First-principles data

crystal  case  functional  work function [eV]
Ag  (0001) slab, thickness ~12 Å, Cu replacing the outermost Ag atoms  PBEsol  4.6
(110)-oriented L21 ScAu2In surface  t_film = 4.7 Å  PBEsol  4.3